* the reaction CNH2* → NH2* + C* on Co/Si-terminated CoSi2(110): rev-vdW-DF2 dTS(C-N), breaking bond 1.91 Å, imaginary frequency of the transition state (magnitude, rigid slab) 346 cm⁻¹, q_Bader(ads) at the TS -2.04 e, E_ZPE(TS) − E_ZPE(IS) -0.07 eV